Task: estimate the PET-OMAD-S+D3(BJ) (machine-learned potential) result for ordered WS1.25Se0.75 (space group #6) (Pm chemical order, 54% hetero-pairs).
Answer: energy relative to the Pm ordering with 25% unlike pairs -0.291 meV atom⁻¹